{"formula": "triclinic Na₆IrO₈", "sg": "P-1", "xc": "r2SCAN", "absolute value of the spin moment μ_S at the Ir site (SOC included) [Bohr magnetons]": 0.71, "net μ_spin (SOC) [μB per formula unit]": 0.89}
{"formula": "Na2NpI6", "sg": "R-3", "xc": "r2SCAN+rVV10", "absolute value of the spin moment μ_S at the Np site (SOC included) [Bohr magnetons]": 3.00}
{"formula": "tetragonal AuPt₂Ni", "sg": "P4/mmm", "xc": "r2SCAN", "absolute value of the spin moment μ_S at the Ni site (SOC included) [Bohr magnetons]": 1.07, "absolute value of the spin moment μ_S at the Pt site (SOC included) [Bohr magnetons]": 0.29, "net μ_spin (SOC) [μB per formula unit]": 1.58}
{"formula": "CsPdPu2S4", "sg": "Cmcm", "xc": "r2SCAN", "absolute value of the spin moment μ_S at the Pd site (SOC included) [Bohr magnetons]": 0.26, "absolute value of the spin moment μ_S at the Pu site (SOC included) [Bohr magnetons]": 4.43, "absolute value of the spin moment μ_S at the S site (SOC included) [Bohr magnetons]": 0.10, "net μ_spin (SOC) [μB per formula unit]": 8.89}
{"formula": "orthorhombic NiTl₂Cl₃F", "sg": "Immm", "xc": "r2SCAN+U", "absolute value of the spin moment μ_S at the Ni site (SOC included) [Bohr magnetons]": 1.67}
{"formula": "orthorhombic Pu₃O₈", "sg": "Cmc2₁", "xc": "r2SCAN+U", "absolute value of the spin moment μ_S at the O site (SOC included) [Bohr magnetons]": 0.12}
{"formula": "trigonal Fe₄TaTi", "sg": "P-3m1", "xc": "r2SCAN", "absolute value of the spin moment μ_S at the Ti site (SOC included) [Bohr magnetons]": 0.97, "absolute value of the spin moment μ_S at the Ta site (SOC included) [Bohr magnetons]": 0.31, "absolute value of the spin moment μ_S at the Fe site (SOC included) [Bohr magnetons]": 2.50, "net μ_spin (SOC) [μB per formula unit]": 7.75}
{"formula": "TiAl3-type Pt₃V", "xc": "r2SCAN", "absolute value of the spin moment μ_S at the V site (SOC included) [Bohr magnetons]": 1.36}
{"formula": "monoclinic VTeS", "sg": "C2/m", "xc": "r2SCAN+rVV10", "absolute value of the spin moment μ_S at the V site (SOC included) [Bohr magnetons]": 1.35}
{"formula": "Fe3Pd4Pt", "sg": "Pmma", "xc": "r2SCAN", "absolute value of the spin moment μ_S at the Fe site (SOC included) [Bohr magnetons]": 3.36, "absolute value of the spin moment μ_S at the Pd site (SOC included) [Bohr magnetons]": 0.36, "absolute value of the spin moment μ_S at the Pt site (SOC included) [Bohr magnetons]": 0.38, "net μ_spin (SOC) [μB per formula unit]": 11.49}
{"formula": "monoclinic CeRaBr₄", "sg": "C2/c", "xc": "r2SCAN+U", "absolute value of the spin moment μ_S at the Ce site (SOC included) [Bohr magnetons]": 1.32}
{"formula": "CuIrAsO6", "sg": "P-31c", "xc": "r2SCAN", "absolute value of the spin moment μ_S at the Cu site (SOC included) [Bohr magnetons]": 0.73, "absolute value of the spin moment μ_S at the Ir site (SOC included) [Bohr magnetons]": 0.61, "absolute value of the spin moment μ_S at the O site (SOC included) [Bohr magnetons]": 0.16, "net μ_spin (SOC) [μB per formula unit]": 2.64}